Simulation summary

Task: estimate the HSE06-D3//r2SCAN+rVV10 result for MeCHO adsorbed on bare monoclinic WO3(001) (coverage 0.92 × 10¹⁴ cm⁻², molecular state).
Answer: adsorbate binding energy E_b (more negative = stronger binding) -1.07 eV

Q: What does r2SCAN+rVV10 give for one tantalum atom on an unsupported 1H-MoTe2 monolayer with a pair of tellurium vacancies stacked directly above one another in the two faces (at its adsorption site)?
A: The Bader charge of Ta is 0.62 e, the Hirshfeld spin moment of Ta is 0.05 μ_B, the total spin magnetic moment is 1 μ_B and the d_min(Ta–Mo) is 2.51 Å.

Task: estimate the r2SCAN result for Ir_i in amorphous Pd78Cu6Si16 (relaxed from the largest voids, site-averaged) (remark: this method missed its lab check; a learned potential made the glass; single hops understate the barrier to diffusion).
Answer: lowest barrier for a single hop 0.96 eV

Task: estimate the ωB97X-D3(BJ) result for gaseous Ga(O)Me⁺ (doublet, cation of: methyloxogallium).
Answer: net atomic charge of gallium in the Hirshfeld scheme 0.97 e, net atomic charge of oxygen in the Hirshfeld scheme -0.12 e, Hirshfeld charge of the methyl ligand 0.15 e, Hirshfeld spin population on the Ga atom 0.06, Hirshfeld spin population on the O atom 0.95 and Hirshfeld spin population on CH₃ -0.01